Calculated properties

r2SCAN+U gives UCs2Cl4F2 (space group P-1) a mean Cs Bader volume of 38.4 Å^3, a mean U Bader volume of 18.6 Å^3, a mean Cl Bader volume of 34.9 Å^3 and a mean F Bader volume of 19.0 Å^3.
r²SCAN gives Cu2Ag5 (space group I4/mmm) a mean Cu Bader volume of 12.2 Å^3 and a mean Ag Bader volume of 17.0 Å^3.